{"formula": "interstitial hydrogen in amorphous aluminum tin zinc oxide (Al:Sn:Zn = 1:2:4)", "case": "one H–Zn bond (1.59 Å) and one H–Sn bond (1.90 Å), first O neighbour of H at 2.33 Å, defect in the -1 charge state", "xc": "r2SCAN", "remark": "a learned potential made the glass; this method's wavenumbers just missed their lab check", "highest harmonic wavenumber of H [cm-1]": 1762, "Bader charge of H [e]": -0.42}